| Crystal | Space group | System | Method | Result |
|---|---|---|---|---|
| NpTe | Fm-3m | - | r2SCAN-L | net moment 2.21 μB per atom |
| IrKS2 (11-20) surface | R-3m | d_slab = 9.3 Å | r2SCAN+D3(BJ) | surface energy 1.19 J/m² |
| Hf5Zr3N8O4 | Imm2 | - | MACE-MPA-0+D3(BJ) (machine-learned potential) | shear modulus (Hill average) 30.21 GPa; Young's modulus (Hill average) 84.21 GPa; highest zone-centre vibration of the computed cell 753.1 cm⁻¹; energy of mixing from Hf2N2O and Zr2N2O in the I4/mmm structure -7.317 meV/atom; Poisson's ratio (Hill average) 0.394; longitudinal speed of sound in a polycrystal 5.198 km/s |
| RuCaAsF (100) surface | P4/nmm | d_slab = 6.0 Å | GGA-PBEsol | density of states within about 0.2 eV of the Fermi level 0.498 states/eV per atom |
| Nb6C5N | P-31m | neutral C interstitial, 36 atoms per supercell | r²SCAN | largest shift of a host atom 0.351 Å |
| Ti2RuCoSi2 | Pmn21 | (100) surface, 3.8 Å film | r²SCAN | work function 4.06 eV |
| RhRu5 (10-10) surface | R32 | d_slab = 6.7 Å | GGA-PBEsol | work function 4.58 eV |
| IrAlF6 | R-3 | neutral F vacancy, 32-atom cell | HSE | mean outward shift of the defect site's first shell of neighbours 0.049 Å; largest shift of a host atom 0.261 Å |